First-principles data

[LDA] Mo2PtNi intermetallic [Pmmm]: formation energy per atom = -0.18 eV per atom
[HSE06] GeTiO4 [Cmmm], on the lattice of GeSiO4: theoretical electronic band gap = 3.25 eV
[PBEsol] Ag1 Al1 Se1 Te1 [Cc]: electron effective mass m* = 0.11 m0
[PBEsol] zinc yttrium gallium silicide Zn2Y6Ga3Si [I4mm], cell parameters taken from Mg2Y6Ga3Si (remark: without LO-TO splitting): highest Γ-point phonon frequency = 224 cm^-1